Simulation summary

Sc$_{3}$Ir$_{2}$Ni [P4/mmm], (1 0 1) surface plane, 6.0-Å-thick slab
functional: GGA-PBEsol
calculated band gap: 0.0 eV

Ti5Rh3 [P63/mcm], Mo substituting for Ti (8-fold site), 1 in 20
functional: r²SCAN
substitution energy: 0.7 eV

LaPt$_{3}$Al$_{2}$ [P6/mmm]
functional: BEEF-vdW
density of states within about 0.4 eV of the Fermi level: 0.398 states/eV per atom

TaW$_{2}$SnS$_{8}$, Cl-on-S substitution (ClS) (next to 3 W) in a sheet, 1/32 substitution
functional: GGA-PBEsol
remark: doubtful
work function: 5.8 eV

NbWMo$_{2}$Si$_{2}$Ge$_{6}$ [Imm2]
functional: r²SCAN
volume: 15 Å³/atom

Pt$_{2}$SeS [P4/mmm]
functional: BEEF-vdW
volume: 18 Å³/atom

D03 Fe$_{3}$Ge, Zn-on-Ge substitution (ZnGe), 1/8 substitution
functional: PBEsol+DMFT
largest lasting moment of a d shell in the paramagnet: 2.324 μB
largest instantaneous moment of a d shell: 2.592 μB

NaCdPS$_{4}$ [I-4], (1 0 0) surface plane, 12.8-Å-thick slab
functional: DFT-LDA
remark: doubtful: it includes the strain energy of another functional's geometry
surface energy: 0.3 J/m2

Sc$_{4}$Cu$_{2}$GaAl [R-3m]
functional: HISS
density of states within about 0.4 eV of the Fermi level: 0.405 states/eV per atom

Be$_{2}$Nb$_{3}$ [P4/mbm], vanadium-on-Nb substitution (12-fold site), 1/18 substitution
functional: HSE
density of states within about 0.4 eV of the Fermi level: 0.767 states/eV per atom

Ru$_{2}$CuAl$_{3}$ [Cmmm]
functional: DFT-LDA
density of states within about 0.2 eV of the Fermi level: 0.323 states/eV per atom

ZrTi$_{3}$V$_{8}$ [P3m1]
functional: r2SCAN+rVV10
density of states within about 0.4 eV of the Fermi level: 1.774 states/eV per atom

InAlS2Se [Cmc21]
functional: r2SCAN+D3(BJ)
formation energy: -1.0 eV/atom

CdCoOS [P4/nmm], (1 0 1) surface plane, 10.2-Å-thick slab
functional: r²SCAN
electron affinity: 4.3 eV

KMnCl3 [P21/m]
functional: MACE-MPA-0 (machine-learned potential)
remark: not the ground state
shear modulus (Hill average): 5.65 GPa
Young's modulus (Hill average): 14.74 GPa
Poisson's ratio (Hill average): 0.304
longitudinal speed of sound in a polycrystal: 3.123 km/s
transverse speed of sound in a polycrystal: 1.657 km/s
elastic Debye temperature: 173.0 K

CrRh$_{2}$ [I4$_{1}$/amd]
functional: GGA-PBEsol
transverse speed of sound in a polycrystal: 3.808 km/s
elastic Debye temperature: 535.2 K

In$_{2}$GaBAs$_{4}$ [Pmm2], neutral O at an interstitial site (O$_{\mathrm{i}}$), 32-atom supercell, elemental reference states
functional: HSE
remark: doubtful: it includes the strain energy of another functional's geometry
formation energy: -2.4 eV

Pd$_{13}$In$_{3}$ [Amm2], Ga-on-In substitution (GaIn) (next to 1 In and 11 Pd), 1/6 substitution
functional: r2SCAN+D3(BJ)
remark: doubtful: it includes the strain energy of another functional's geometry
substitution energy: 0.0 eV

Nb$_{2}$Mo$_{3}$ [R-3m]
functional: HSE
density of states within about 0.2 eV of the Fermi level: 0.429 states/eV per atom

RhAl$_{3}$ [P6$_{3}$/mmc]
functional: GGA-PBEsol
remark: without LO-TO splitting
highest zone-center phonon: 388 cm-1

Cs$_{2}$V$_{5}$O$_{13}$ [I4mm], neutral vacant O site (Va$_{\mathrm{O}}$) (site 1 of 4), 40-atom supercell, elemental reference states
functional: r²SCAN
formation energy: 4.2 eV

TaFeRhZn [F-43m], (1 1 0) surface plane, 8.5-Å-thick slab
functional: r²SCAN
work function: 4.7 eV

rubidium manganese trichloride (RbMnCl$_{3}$) [P4/mbm]
functional: WC
remark: not the ground state
largest spin moment on one atom: 4.357 μB
experiment: RbMnCl3 (phase not stated): ordered moment 4.2 μB (for Mn, 4.2 K, from (102) magnetic line, neutron diffraction)

TaWCo4 [P-3m1], (10-10) surface, 8.1 Å film
functional: GGA-PBEsol
mean distance to the nearest neighbour: 2.378 Å
distance between the film's outermost nuclei: 6.863 Å
shortest distance between two atoms: 2.198 Å

PbCd$_{2}$SeTe$_{2}$ [Cm], (0 1 0) surface plane, 4.5-Å-thick slab
functional: HSE
surface energy: 0.2 J/m2

MgY2Ag5 [I4/mmm], Gd substituting for Y, 1 in 8
functional: r²SCAN
substitution energy: 0.2 eV

Ba2TiMoO6 [I4/mmm, no. 139], neutral point defect Va_O, 30 atoms/cell
functional: GGA-PBEsol
density of states within about 0.4 eV of the Fermi level: 0.415 states/eV per atom

In3S4 [I41/amd], Cr substituting for In (6-fold site), 1 in 12
functional: N12
remark: doubtful: it includes the strain energy of another functional's geometry
substitution energy: -0.6 eV

Zr$_{6}$RuTe$_{2}$ [P31m], P-on-Te substitution (PTe), 1/6 substitution
functional: HSE
substitution energy: -0.8 eV

ScTiNi [P-62m]
functional: HSE
density of states within about 0.4 eV of the Fermi level: 0.500 states/eV per atom

MgLa$_{6}$Sn [P4/mmm]
functional: PET-OMat-S (machine-learned potential)
shear modulus (Hill average): 15.29 GPa
Young's modulus (Hill average): 39.61 GPa
elastic constant C11: 46.27 GPa
elastic constant C12: 27.68 GPa
elastic constant C13: 25.30 GPa
elastic constant C33: 42.15 GPa

TiAl3-type Pd3In [I4/mmm], Ti substituting for In, 1 in 8
functional: HSE
density of states within about 0.4 eV of the Fermi level: 0.297 states/eV per atom